Calculated properties

| compound | symmetry | case | method | remark | result |
|---|---|---|---|---|---|
| monoclinic ZrO2 | P21/c | Ge on Zr's site next to Mg on Zr's site, charge -1, spin 1/2, about C1 symmetry | HSE06 hybrid DFT | this charge is never the stable one | total germanium spin population -0.01 electrons; total magnesium spin population 0.00 electrons; total oxygen spin population 1.03 electrons; total zirconium spin population -0.03 electrons |
| bare GaAs (110) slab subjected to +3.0% in-plane strain | - | reaction PH3(g) → PH2* + H* (dissociative adsorption; PH2 goes to the Ga atom and H to the As atom) at two bonded surface atoms (bare Ga and bare As), cell cross-section 1.44 nm² parallel to the surface | transition-state theory on RPBE//r²SCAN+rVV10 | r2SCAN+rVV10 missed its lab check on barriers | log10 of the reaction rate per free site in s⁻¹ from the gas at 1 Torr and 400 °C -5.4; log10 of the reaction rate per free site in s⁻¹ from the gas at 1 Torr and 550 °C -4.0; log10 of the reaction rate per free site in s⁻¹ from the gas at 1 Torr and 700 °C -2.9 |
| KTaO3 | Pm-3m | cubic perovskite structure, in shear on (001) along [110], other stresses relaxed | r2SCAN meta-GGA | not checked against measurements; approximate; only a few wavevectors were tested | critical true stress σ_c (phonon instability occurs first) 4.11 GPa; engineering shear strain at the onset of instability 3.8 % |
| polar o-phase (Pca21) Hf0.5Zr0.5O2 (111) layer between two grounded Pt (111) contacts | - | 6 cation planes thick, ordered alloy, fcc Pt strained to fit the film, abrupt single-domain model, polarization counted from cubic fluorite, with Al in place of all the outermost cations and 1/2 O removed for each outermost cation at its top interface | r²SCAN+rVV10 | not checked against measurements; an electrode reconstructed | difference in average electron barrier height of the two interfaces (polarization up minus down) 0.30 eV; first-order estimate of the voltage applied to the top electrode for equal stability of both polarities -0.20 V |
| amorphous oxide of In and Zn in the atomic ratio 1:1 | - | O atom (bonded to 3 In and 1 Zn at 2.00 to 2.26 Å), sample 5, generated by quenching, no defect introduced | LAK on r²SCAN geometries | such values missed their lab check; a learned potential made the glass | ¹⁷O QCC (C_Q) -1.90 MHz |
| otherwise H-passivated (111) surface of Si | - | band of the symmetric Si-H stretch of SiH3 bonded to Si (one mode per cell) at the reacting site after the step Si2H6(g) → Si2H5* + H* (at two neighbouring top atoms (bare Si and bare Si)), cell covering 1.2 square nanometres | GGA-PBEsol | the product may have lower forms | ⟨d⟩ of the stretching bonds 1.500 Å |
| α-Al2O3 | - | Al-site Ta, charge -3, spin 1/2, about C1 symmetry, nucleus: Al with 5 O at 1.82 to 2.10 Å, 2.52 Å from the atom with the most spin | HSE06 hybrid DFT | this charge is never the stable one; the isotropic part lacks core polarization | isotropic ²⁷Al HFCC 71.3 MHz; axial part b of the aluminum-27 hyperfine interaction (A∥ = A_iso + 2b) 5.42 MHz |
| NbSi2 | P6_222 | dissolved V, Δμ_i ≤ 0 and vacancy E_f ≥ 0 as the only bounds on the rich limits, no limits from other compounds | r2SCAN meta-GGA | this method missed its lab check; this route is in doubt | equilibrium activation energy Q for diffusion via Nb vacancies in the Nb-rich limit, measured from its lowest-energy site 8.85 eV; activation energy for Nb-vacancy-mediated diffusion at equilibrium under Si-rich conditions, referenced to the most stable site 7.25 eV |
| melt-quenched amorphous InGaZnO4 (quench rate 3 K/ps) | - | Ga atom (bonded to 4 O; 3.71 Å from the defect) at an O vacancy holding one H (charge +1; as H on metal; the missing O was bonded to 1 In, 1 Ga and 1 Zn; nearest metals Ga at 1.9 Å, Zn at 1.9 Å, In at 2.2 Å, Ga at 3.5 Å and Ga at 3.5 Å) | LAK on r²SCAN geometries | such values missed their lab check; a learned potential made the glass | nuclear quadrupole coupling constant C_Q of ⁷¹Ga -24.9 MHz |
| bare Cu(111) | - | C atom (in C3H9Si; bonded to 3 H and Si; one of 3 alike) of the adsorbed product of the step SiHMe3 → SiMe3* + H*, coverage 1.14 per nm² | RPBE ΔSCF on r²SCAN+rVV10 geometries | not checked against measurements; the product may have lower forms | core-level C 1s binding-energy shift (relative to C bonded to 3 H and Si in gaseous SiHMe3, after adding the adsorbate-free surface's work function) -1.67 eV |
| third transition state in the aqueous cleavage of the Si-O bond of SiF3-OZr(OH)3 (a cluster model of a silicate of Zr) by HF | - | 3 further explicit waters, etchant at 1 mol/L, associative path; at this point: Si-O forms | B3LYP-D4/C-PCM | - | r(Si–O_leaving) 1.715 Å; magnitude of the unstable-mode frequency 64 cm^-1; forming Si–O bond distance 2.908 Å; attack angle relative to the bond to the leaving group 73 deg |
| cubic Y2O3 | - | pair made of O-site F and Y-site Hf, charge -2, spin 1, on the Y site with 6 O at a mean 2.28 Å, about C1 symmetry, nucleus: O with 4 Y at 2.21 to 2.32 Å, 2.23 Å from the atom with the most spin | DD-PBE0 on HSE06 geometries | - | isotropic hyperfine parameter a for ¹⁷O -8.36 MHz; ¹⁷O anisotropic HFCC A_aniso (A∥ = A_iso + 2A_aniso) -1.91 MHz; ¹⁷O quadrupole coupling constant 0.96 MHz; local spin population from Voronoi analysis 0.069 electrons |
| In2O3 in the amorphous state | - | In atom (bonded to 6 O; 3.81 Å from the defect) at interstitial H (charge +1; as a hydroxyl; nearest metals In at 2.4 Å, In at 2.7 Å, In at 2.7 Å, In at 2.8 Å and In at 2.8 Å) | r2SCAN meta-GGA | such values missed their lab check, which had only other elements; a learned potential made the glass | quadrupole coupling constant C_Q of ¹¹⁵In 144 MHz; electric field gradient asymmetry parameter 0.68 |
| oxygen-vacancy–sulfur complex near the interface of an amorphous La2O3 film on amorphous SiO2 | - | 0.5 Å from interface 1 on the amorphous La2O3 side | r2SCAN meta-GGA | one site in one model; a metastable level in HSE06; includes a wider rearrangement of the stack; the same calculation in HSE06 missed its lab check | +2/+1 CTL referenced to the VBM of amorphous La2O3 1.49 eV |
| Si2N2O | Cmc2_1 | pair made of N-site C and an O-on-N antisite, charge +1, spin 1/2, about C1 symmetry, nucleus: O with 2 Si at 1.62 Å, 2.82 Å from the atom with the most spin | r²SCAN on HSE06 geometries | - | ¹⁷O quadrupole coupling constant -4.91 MHz; local spin population from Voronoi analysis 0.023 electrons |
| amorphous Nb2O5 | - | reaction Nb-O + NH3 → Nb-NH2 + H-O of one molecule with one Nb-O bond, at one 2 Å bond picked as typical, with the attacked Nb bonded to 6 O, and the leaving O to 2 Nb at an angle of 148° to the bond | r²SCAN+rVV10 | a learned potential made the glass; other bonds change too | zero-point energy correction to the pre-reaction complex energy (relative to the free gas and the empty glass) 0.15 eV |